{"compound": "ScGaSb2S6", "space_group": "Pm", "method": "DFT (LDA)", "hole mass (harmonic mean over directions) [m_e]": 0.497}
{"compound": "Mg2C3 (magnesium sesquicarbide)", "space_group": "C2/m, no. 12", "system": "(100) plane strained biaxially by +1.5%", "method": "DFT-HSE06", "calculated band gap [eV]": 2.01}
{"compound": "AuGaS2", "space_group": "Cc, no. 9", "method": "DFT-PBEsol", "hole mass (harmonic mean over directions) [m_e]": 0.360, "shear modulus (Hill average) [GPa]": 17.60, "Young's modulus (Hill average) [GPa]": 44.53, "Poisson's ratio (Hill average)": 0.265, "longitudinal speed of sound in a polycrystal [km/s]": 2.894}
{"compound": "TaNbIn", "space_group": "I4mm, no. 107", "method": "DFT-PBEsol", "resistivity at 300 K [μΩ cm]": 27.6}
{"compound": "Cs2LiRhF6", "space_group": "P-3m1, no. 164", "method": "DFT-PBEsol", "remark": "without LO-TO splitting", "highest zone-center phonon frequency [cm⁻¹]": 544}
{"compound": "Zn3S2Se", "space_group": "P63mc", "method": "BEEF-vdW", "volume [Å³ per atom]": 21.7}
{"compound": "Ba3GeSe5", "space_group": "I4/mcm, no. 140", "method": "MACE-MPA-0+D3(BJ) (machine-learned potential)", "remark": "without LO-TO splitting", "highest zone-center phonon frequency [cm⁻¹]": 286}
{"compound": "Ca2AuO2Br", "space_group": "R-3m, no. 166", "method": "DFT-r2SCAN", "remark": "without LO-TO splitting", "highest zone-center phonon frequency [cm⁻¹]": 604}